## dissociation of adsorbed CHOH into adsorbed COH and H on Ir(111)
r²SCAN+rVV10//rev-vdW-DF2 results
remark: the same calculation in rev-vdW-DF2 missed its lab check
activation energy from the adsorbed reactant: 0.32 eV

## uncovered (111) face of rhodium, O atom (bonded to O, and to Rh of the surface; one of 2 alike) of intact adsorbed O3, adsorbed at an areal density of 1.01/nm²
r²SCAN on r²SCAN+rVV10 geometries results
remark: at best metastable, as a reacted form is lower
Bader atomic charge q(O) in the electronic ground state: -0.39 e
Bader charge of O with the core hole (hole charge included): -0.31 e
ΔN_Bader of the adsorbate (core-hole state minus ground state, overestimates charge transfer): 0.80

## Pca2_1 Hf0.5Zr0.5O2 (101) slab in vacuum (8 cation layers), polar axis along c, alternating Hf and Zr planes, 1 H2O adsorbed on each surface and 1 H⁺ transferred from the positive to the negative surface per 37 Å² cell
r²SCAN+rVV10 results
remark: the same calculation in HSE06 missed its lab check; sensitive to the arrangement of H; the k-mesh can miss a band edge
ionization energy (IE) from the bulk VBM at the face with positive polarization charge: 6.29 eV
ionization energy from the bulk VBM at the negative polar surface: 6.58 eV

## initially unpassivated ruthenium (0001) surface with nitrogen adsorbed to an areal density of 4.0 atoms/nm², reaction N(g) → N(surface), surface area of 0.76 nm² per cell
r²SCAN+rVV10 results
remark: this method missed its lab check
ΔEr averaged over coverage from 0 to this value: -6.04 eV